First-principles data

Task: estimate the PBE+D3(BJ) result for In9Al2GaTe3Se9 in No. 157.
Answer: mass density 5.351 g/cm^3, ⟨d_NN⟩ 2.636 Å, lattice parameter a 6.967 Å, c 16.61 Å, average nearest-neighbor distance around Ga (CN = 4) 2.607 Å and average nearest-neighbor distance around Al (CN = 4) 2.548 Å